Computed values

barium hafnium nitride BaHfN₂ (space group P4/nmm), Ge_N center (6-fold site), 1 of 16 replaced / DFT-r2SCAN / net magnetic moment of the simulation cell (spin only) 1 Bohr magnetons / max. atomic spin moment ms 0.318 Bohr magnetons
Hf-Ag compound Hf₃Ag (space group Pm3̄n) / DFT-r2SCAN / mass density 13.01 g/cc / mean nearest-neighbor separation 2.819 Å / unit cell dimension a 5.476 Å / average distance d_avg from Hf to the 14 nearest atoms 3.182 Å
RhPdAs (space group P-62m), (10-10) surface, 11.1 Å film / r²SCAN+D3(BJ) / workfunction 4.7 eV
Sc2AlN3 (space group P21/m), (100) surface, 16.0 Å film / DFT-PBEsol / surface energy γ 3.6 J/m^2
YScO3 (space group R-3), (10-11) surface, 13.6 Å film / DFT-r2SCAN / conduction band minimum below the vacuum level 1.2 eV
rubidium iodide RbI₂ (space group I4/mmm) / DFT (LDA) / volume per atom 44 Å3/atom
Ca4 Cl1 I1 N2 (space group R3̄m), O_N center, 1 of 8 replaced / PBEsol+D3 (remark: doubtful: it includes the strain energy of another functional's geometry) / substitution energy -2.2 eV
TaVGe (space group Pnma), (010) surface, 3.4 Å film / DFT-r2SCAN / workfunction 4.1 eV
Hf-Zn-In compound Hf₂Zn₃In (space group Fmmm), neutral In_Hf center (next to 2 Hf, 2 In and 10 Zn), 36 atoms/cell / DFT-HSE06 / electronic density of states near the Fermi level (within about 0.4 eV) 0.352 states/eV per atom
rubidium potassium silver phosphide RbKAgP (space group Amm2), Sr_Rb center, 1 of 8 replaced / r²SCAN+SOC (remark: doubtful: it includes the strain energy of another functional's geometry) / substitution energy 0.0 eV
Ag2 Mg1 Se1 Sn1 Te3 (space group Cm) / DFT-PBEsol / volume per atom 31 Å3/atom
Ba2IrO4 (space group I4/mmm), (100) surface, 10.0 Å film / DFT-r2SCAN / mean nearest-neighbor separation 2.185 Å / slab thickness between the outermost nuclei 9.194 Å / minimum interatomic distance 1.853 Å